| crystal | symmetry | method | remark | bulk/shear modulus ratio | P-wave velocity V_P [km/s] | transverse sound velocity [km/s] | average speed of sound [km/s] | Debye temperature T_D [K] | minimum lattice contribution to the thermal conductivity [W/mK] |
|---|---|---|---|---|---|---|---|---|---|
| hexagonal strontium bismuth nitride (Sr3BiN) | P63/mmc | r2SCAN+rVV10 | - | 1.91 | 3.24 | 1.80 | 2.01 | 194 | 0.40 |
| LiSi2N3 | Cmc21 | r2SCAN | - | 1.28 | 10.7 | 6.63 | 7.31 | 1021 | 2.9 |
| InTi4S8 | R-3m | r2SCAN | metallic, and in good metals electrons carry most of the heat | 1.05 | 4.61 | 2.98 | 3.27 | 351 | 0.76 |
| tetragonal Au2Al2Bi intermetallic | I4/mmm | r2SCAN | metallic, and in good metals electrons carry most of the heat | 3.12 | 3.59 | 1.70 | 1.91 | 209 | 0.53 |
| In6S7 | P21/m | r2SCAN | - | 2.00 | 3.86 | 2.11 | 2.36 | 245 | 0.55 |
| tetragonal Rh3Ir2Zn intermetallic | P4/mmm | r2SCAN | metallic, and in good metals electrons carry most of the heat | 1.86 | 5.49 | 3.07 | 3.42 | 424 | 1.1 |
| sarcopside-type Ni3(PO4)2 | P21/c | r2SCAN+U | - | 1.79 | 6.72 | 3.80 | 4.23 | 572 | 1.6 |
| tetragonal cesium manganese phosphide (CsMnP) | P4/nmm | r2SCAN+rVV10 | - | 1.16 | 3.41 | 2.16 | 2.37 | 237 | 0.49 |
| monoclinic strontium zinc antimonide (Sr3Zn2Sb4) | C2/m | r2SCAN+rVV10 | metallic, and in good metals electrons carry most of the heat | 1.71 | 3.69 | 2.11 | 2.35 | 226 | 0.46 |
| Sr3Ni2O6 | R-3c | r2SCAN+U | - | 1.77 | 6.31 | 3.58 | 3.98 | 507 | 1.4 |
| monoclinic C7H7MgNO6 | C2/c | r2SCAN+rVV10 | - | 1.67 | 5.70 | 3.29 | 3.65 | 520 | 1.6 |
| monoclinic yttrium iron carbide (Y2Fe2C3) | C2/m | r2SCAN | metallic, and in good metals electrons carry most of the heat | 1.54 | 6.17 | 3.64 | 4.03 | 519 | 1.4 |
| orthorhombic erbium aluminum germanide (ErAlGe) | Cmcm | r2SCAN | metallic, and in good metals electrons carry most of the heat | 1.44 | 4.85 | 2.91 | 3.22 | 355 | 0.81 |
| La2GaAl2Ge | P-6m2 | r2SCAN | metallic, and in good metals electrons carry most of the heat | 1.31 | 5.19 | 3.19 | 3.52 | 363 | 0.77 |
| rhombohedral Sr2Rh3Ir intermetallic | R-3m | r2SCAN | metallic, and in good metals electrons carry most of the heat | 2.73 | 4.39 | 2.18 | 2.44 | 273 | 0.68 |
| orthorhombic tungsten molybdenum boride (W3MoB4) | Imm2 | r2SCAN | metallic, and in good metals electrons carry most of the heat | 1.60 | 6.82 | 3.98 | 4.42 | 604 | 1.7 |
| La2RhCuAu | P21/m | r2SCAN | metallic, and in good metals electrons carry most of the heat | 4.87 | 3.06 | 1.23 | 1.39 | 145 | 0.38 |
| monoclinic barium lanthanum telluride (Ba5LaTe6) | C2/m | r2SCAN+rVV10 | metallic, and in good metals electrons carry most of the heat | 1.79 | 3.44 | 1.95 | 2.17 | 187 | 0.34 |
| orthorhombic La4ON3 | Cmmm | r2SCAN | metallic, and in good metals electrons carry most of the heat | 1.88 | 5.69 | 3.17 | 3.53 | 400 | 0.97 |
| CaZnSnO4 | Imma | r2SCAN | - | 4.42 | 5.82 | 2.43 | 2.74 | 346 | 1.1 |
| cubic Fe3Co5 intermetallic | Im-3m | r2SCAN | metallic, and in good metals electrons carry most of the heat | 1.80 | 6.44 | 3.64 | 4.05 | 537 | 1.5 |
| orthorhombic NiAgIn intermetallic | Cmcm | r2SCAN | metallic, and in good metals electrons carry most of the heat | 3.26 | 4.06 | 1.89 | 2.13 | 252 | 0.69 |
| Y4GaTe2S | P2/m | r2SCAN+rVV10 | metallic, and in good metals electrons carry most of the heat | 1.66 | 4.69 | 2.71 | 3.01 | 302 | 0.64 |
| tetragonal PdSi3P4 | I-42m | r2SCAN | - | 1.92 | 7.22 | 4.01 | 4.46 | 505 | 1.2 |
| TiCrAlC | P63mc | r2SCAN | metallic, and in good metals electrons carry most of the heat | 1.12 | 8.05 | 5.14 | 5.65 | 725 | 1.9 |
| orthorhombic SnGeS2 | Pmc21 | r2SCAN+rVV10 | - | 1.37 | 3.72 | 2.26 | 2.50 | 263 | 0.57 |
| cubic copper zirconium sulfide (CuZr4S8) | F-43m | r2SCAN | metallic, and in good metals electrons carry most of the heat | 2.05 | 5.19 | 2.82 | 3.15 | 336 | 0.77 |
| ScFe2RuC | P4/mmm | r2SCAN | metallic, and in good metals electrons carry most of the heat | 1.93 | 6.41 | 3.55 | 3.95 | 508 | 1.4 |
| orthorhombic Mg6PdAu5 intermetallic | Immm | r2SCAN | metallic, and in good metals electrons carry most of the heat | 2.79 | 3.75 | 1.85 | 2.07 | 239 | 0.62 |
| triclinic potassium uranium molybdenum oxide (K6U2Mo4O21) | P-1 | r2SCAN | - | 2.73 | 3.37 | 1.67 | 1.88 | 212 | 0.54 |
| Y4PtTeSe2 | P2/m | r2SCAN+rVV10 | metallic, and in good metals electrons carry most of the heat | 1.90 | 4.18 | 2.32 | 2.58 | 262 | 0.57 |
| V5S8 | P-1 | r2SCAN | - | 1.35 | 5.84 | 3.57 | 3.94 | 453 | 1.1 |